Computed values

Sn2Cd2SeTe3 (I4/mmm) by r2SCAN -> lattice constant a 6.110 Å, lattice constant c 12.35 Å, density 6.655 g/cm³, mean distance to the nearest neighbour 3.015 Å
ZrSe3 (Cmcm), -1% biaxial strain in the (010) plane by r2SCAN+D3(BJ) -> lattice constant a 5.372 Å, lattice constant b 19.18 Å, lattice constant c 3.722 Å, density 5.683 g/cm³, mean distance to the nearest neighbour 2.539 Å, shortest distance from Zr to its first shell of neighbours 2.728 Å
PbSi5C3Ge3 (P3m1) by r2SCAN -> lattice constant a 3.276 Å, lattice constant c 20.70 Å, density 5.192 g/cm³, mean distance to the nearest neighbour 2.113 Å
Ba2TiSnO6 (Fm-3m) by PBEsol -> lattice constant a 8.094 Å, density 6.729 g/cm³, mean distance to the nearest neighbour 2.160 Å, shortest distance from Sn to its first shell of neighbours 2.076 Å, longest distance from Sn to its first shell of neighbours 2.076 Å